First-principles data

[PBEsol on r2SCAN geometries] cubic TaC (tantalum carbide) [Fm3̄m], Cd diffusion by exchange with a vacancy, C-site substitutional–vacancy pair, vacancy also on the C site (remark: not checked against measurements; activation energies built on it missed their lab check): migration barrier in all three dimensions = 3.16 eV, highest saddle-point energy for solute jumps, relative to the most stable solute–vacancy pair = 3.07 eV
[r²SCAN] Ni2Si [Pnma], Al migration by the vacancy mechanism, on Ni's site, paired with a vacancy of Ni, axes b < a < c (remark: not checked against measurements; activation energies built on it missed their lab check): migration energy along [100] = 1.38 eV, upper bound on the migration barrier for three-dimensional diffusion = 1.62 eV, highest saddle-point energy for solute jumps, relative to the most stable solute–vacancy pair = 1.17 eV
[PBEsol on r2SCAN geometries] cubic TiN (titanium nitride) [Fm3̄m], Y diffusion by exchange with a vacancy, Ti-site substitutional–vacancy pair, vacancy also on the Ti site (remark: not checked against measurements; activation energies built on it missed their lab check): migration barrier in all three dimensions = 3.73 eV, highest saddle-point energy for solute jumps, relative to the most stable solute–vacancy pair = 3.69 eV
[r²SCAN] diffusion of the pair of substitutional Cu and a vacancy on Ta sites along the (10-12) twin boundary in WC-type TaN (remark: not checked against measurements; the defect probably lies lower away from the boundary): migration barrier along [12̄10] = 3.57 eV, migration barrier along [101̄1̄] = 4.59 eV
[PBEsol on r2SCAN geometries] cubic W (tungsten) [Pm3̄n], vanadium diffusion by exchange with a vacancy, W-site substitutional–vacancy pair, vacancy also on the W site (remark: not checked against measurements): migration energy along [100] = 2.63 eV, upper bound on the migration barrier for three-dimensional diffusion = 2.77 eV, highest saddle-point energy for solute jumps, relative to the most stable solute–vacancy pair = 2.30 eV, solute–vacancy binding enthalpy at 0 K (positive when the pair is bound) = -0.09 eV
[r²SCAN] trigonal V₂N (divanadium nitride) [P3̄1m], Snᵢ migration (remark: not checked against measurements): activation energy for migration within the (001) plane = 2.43 eV, upper bound on the migration barrier for three-dimensional diffusion = 3.38 eV, solution energy at the highest saddle point, relative to bulk Sn = 9.74 eV
[PBEsol] diffusion of the B interstitial or interstitialcy along the Σ3 (112)[1-10] symmetric tilt grain boundary in diamond-cubic Si, q = +1 (remark: not checked against measurements; no finite-size charge correction): migration barrier along [11̄0] = 1.64 eV, migration barrier along [111̄] = 1.73 eV, migration barrier along the easiest direction, referenced to bulk = 0.51 eV
[optB86b-vdW on r2SCAN geometries] NiSi2 [Fm-3m], Au migration by the vacancy mechanism, on Si's site, paired with a vacancy of Si (remark: not checked against measurements; activation energies built on it missed their lab check): migration barrier in all three dimensions = 1.19 eV, highest saddle-point energy for solute jumps, relative to the most stable solute–vacancy pair = 1.19 eV
[PBEsol] ZnTe [F-43m], F migration by the interstitial mechanism, path: the lowest for long-range travel, charge -1 (remark: not checked against measurements): migration barrier = 0.77 eV, migration volume (positive if pressure raises the barrier) = -0.9 Å^3, rate of change of the diffusion barrier with equibiaxial tensile strain in the (001) plane, lowest value over orientations = -51 meV/%, rate of change of the diffusion barrier with equibiaxial tensile strain in the (001) plane, highest value over orientations = 29 meV/%, (∂E_m/∂ε)_min over orientations, uniaxial stress along [110], tension positive = -65 meV/%, maximum strain derivative of the migration barrier over orientations, uniaxial stress along [110] (tensile strain positive) = 15 meV/%
[RPBE on r2SCAN geometries] cubic HfC (hafnium carbide) [Fm3̄m], Cd diffusion by exchange with a vacancy, Hf-site substitutional–vacancy pair, vacancy also on the Hf site (remark: not checked against measurements; a lower resting form isn't counted; a lower path may be missing; activation energies built on it missed their lab check): migration barrier in all three dimensions = 3.96 eV, highest saddle-point energy for solute jumps, relative to the most stable solute–vacancy pair = 3.31 eV
[RPBE on r2SCAN geometries] hexagonal HfB₂ (hafnium diboride) [P6/mmm], Naᵢ migration (remark: not checked against measurements): activation energy for migration within the (001) plane = 0.69 eV, migration barrier in all three dimensions = 1.93 eV
[r²SCAN] diffusion of the Al vacancy along the coincidence interface of RuAl(110) with N-terminated TiN(111), 13:21 lattice match, 11.3° rotation, strains of 1.7% and -1.2% in TiN (remark: this method missed its lab check; an idealized interface; not relaxed in its magnetic state): migration barrier along [001] = 2.93 eV, migration barrier along [11̄0] = 2.93 eV, migration barrier along the easiest direction, referenced to bulk = 0.32 eV, migration barrier in the easiest direction minus the bulk's, plus the segregation energy = -1.73 eV